First-principles data

| Compound | Space group | Case | Functional | Remark | Result |
|---|---|---|---|---|---|
| amorphous InGaZnO4 with a low mass density of 5.24 g cm⁻³ | - | In atom (bonded to 5 O at 2.05 to 2.29 Å), defect-free, quenched sample 2 | HSE06 on r2SCAN geometries | such values missed their lab check, which had only other elements; a learned potential made the glass | ¹¹⁵In NMR quadrupolar coupling parameter C_Q -201 MHz |
| amorphous 1:1:2 indium-gallium-zinc oxide | - | O atom (bonded to 1 In and 2 Ga; 2.85 Å from the defect) at interstitial H (charge +1; as a hydroxyl; nearest metals Ga at 2.3 Å, Zn at 2.4 Å, Ga at 2.7 Å, Zn at 2.9 Å and Ga at 3.6 Å) | r2SCAN | not checked against measurements; a learned potential made the glass; without the cell's charged background, about 0.2 eV higher per unit of positive charge; with the core hole its sign may differ | O 1s XPS binding energy shift (initial-state approximation) referenced to the mean of all O sites in the defect-free film 0.52 eV; initial-state O 1s core-level shift (CLS) from the same atom's binding energy in the pristine structure 0.61 eV |
| H-terminated Ru(0001) with one H atom in every fcc hollow | - | reaction MoCl5 → MoCl4* + Cl*, 1.01 nm² cell | rev-vdW-DF2//r2SCAN+rVV10 | r2SCAN+rVV10 missed its lab check on barriers | apparent barrier (transition state vs. separated reactants) -0.23 eV |
| near-interface oxygen vacancy in a-HfO2/a-SiO2 | - | 5.5 Å into the amorphous HfO2 from interface 1, at a site bonded to 3 Hf | TASK | one site in one model; a lower structure may be missing; the same calculation in HSE06 missed its lab check | effective U for charge state +1 0.87 eV |
| scandium trialuminide | Pm-3m, no. 221 | Ge_Al at the (111) APB, with a shift of 1/2[1-10] | r2SCAN (VASP) | not checked against measurements | segregation energy at the site closest to the fault plane (negative = bound) -0.191 eV; change in the fault energy per 1% of sites (of the Al sites, estimated for a dilute random solution) -8.2 mJ/m² |
| (01-12) GaF3 with one additional GaF3 unit | - | reaction Ga* + F* + CH4(g) → Ga(CH3)* + HF(g) at the added Ga atom (originally bonded to 6 F), 2.01 nm² cell | rev-vdW-DF2//r2SCAN+rVV10 | not checked against measurements | ΔE_uptake of the ligand 0.36 eV |
| dissociation of adsorbed SiH3CH3 into adsorbed SiH2CH3 and an adsorbed H atom on Ni-terminated δ-Ni2Si(100) (axes b < a < c) | - | - | RPBE//rev-vdW-DF2 | not checked against measurements | energy change of the surface reaction, each species adsorbed on its own -0.39 eV |
| 4H-silicon carbide | - | nitrogen atom occupying a carbon lattice site adjacent to a carbon-site vacancy (NC–VC), 4H polytype, charge 0, spin 1/2, on the hexagonal site of C and the quasi-cubic site of C, about Cs symmetry, nucleus: Si with 3 C at 1.88 to 1.92 Å and 1 Si at 2.63 Å, with the most spin, mean of 2 alike | DD-PBE0 on HSE06 geometries | - | Voronoi atomic spin population ρ 0.219 electrons |
| monoclinic ZrO2 | P21/c | interstitial H next to interstitial H, charge -1, spin 1/2, about C1 symmetry, nucleus: Zr with 7 O at 2.06 to 2.28 Å, 3.32 Å from the atom with the most spin | r2SCAN on HSE06 geometries | hardly checked against measurements for such a metal; this charge is never the stable one; the orbital term is left out, and may be large; the isotropic part lacks core polarization; in a test radical the isotropic part was over 25% off the all-electron value | ⁹¹Zr dipolar hyperfine term T (A∥ = a_iso + 2T) -1.19 MHz |
| MoCl_ads → Mo_ads + Cl_ads on Mo5Si3(110), Si-terminated | - | - | RPBE//rev-vdW-DF2 | - | forward barrier E_a,fwd, referenced to the adsorbed reactant 1.59 eV |
| zinc-blende SiGe | F-43m | interstitial H, an ordered alloy, charge 0, spin 1/2, about C3v symmetry, nucleus: Si with 1 H at 1.58 Å and 4 Ge at 2.39 to 2.75 Å, 2.75 Å from the atom with the most spin | HSE06 | this charge is never the stable one; probably depends on the cell's size; sensitive to the k-mesh; rough, as it's sensitive to the k-mesh; the isotropic part lacks core polarization | ²⁹Si a_iso -0.39 MHz; anisotropic part b of the silicon-29 hyperfine interaction (where A∥ = a + 2b) 1.81 MHz |
| interstitial O in amorphous In-Ga oxide (In:Ga = 2:1) | - | - | HSE06 (relaxed in HSE06) | a learned potential made the glass; not checked against measurements, and a related check on crystals missed | standard deviation over sites of the Fermi level at which charge states 0 and -2 have equal formation energy 0.21 eV; standard deviation over sites of the Fermi level at which charge states 0 and -1 have equal formation energy 0.36 eV; standard deviation over sites of the Fermi level at which charge states -1 and -2 have equal formation energy 0.16 eV; width (standard deviation) of the distribution over sites of VBM-referenced (0/-2) transition levels 0.22 eV; width (standard deviation) of the distribution over sites of VBM-referenced (0/-1) transition levels 0.35 eV; width (standard deviation) of the distribution over sites of VBM-referenced (-1/-2) transition levels 0.21 eV |